- Mo2NbSi2 (P4/mbm): DFT-PBEsol (remark: without LO-TO splitting) highest Γ-point phonon frequency 455 cm^-1
- beta-ethanedioic acid, at a pressure of 3 GPa: HSE06+D3(BJ) (remark: without LO-TO splitting) highest Γ-point phonon frequency 2929 cm^-1
- InGaS2 (I4/mcm): DFT-PBEsol (remark: without LO-TO splitting) highest Γ-point phonon frequency 387 cm^-1
- BaBi2O4 (C2/m), at a pressure of 1.5 GPa: r²SCAN+D3(BJ) (remark: without LO-TO splitting) highest Γ-point phonon frequency 665 cm^-1
- Sb4Se3 (Pnma): r²SCAN+D3(BJ) (remark: without LO-TO splitting) highest Γ-point phonon frequency 222 cm^-1
- HfZn7 (Fm-3m): hybrid DFT (HSE06) (remark: without LO-TO splitting) highest Γ-point phonon frequency 196 cm^-1
- YPtSn (P63mc): SevenNet-l3i5 (machine-learned potential) (remark: without LO-TO splitting) highest Γ-point phonon frequency 169 cm^-1
- NbTi4Mo (P3m1): DFT-PBEsol (remark: without LO-TO splitting) highest Γ-point phonon frequency 260 cm^-1
- Mg3ZnSeTe3 (Cm): MACE-MPA-0 (machine-learned potential) (remark: without LO-TO splitting) highest Γ-point phonon frequency 266 cm^-1
- Ta2Ni4Al3Ge3 (I4/mmm): DFT (r2SCAN) (remark: without LO-TO splitting) highest Γ-point phonon frequency 329 cm^-1
- Rb2SiCl6 (Fm-3m): DFT (r2SCAN) (remark: without LO-TO splitting) highest Γ-point phonon frequency 405 cm^-1
- Ba2SrRuSe6 (R-3): MACE-MPA-0 (machine-learned potential) (remark: without LO-TO splitting) highest Γ-point phonon frequency 208 cm^-1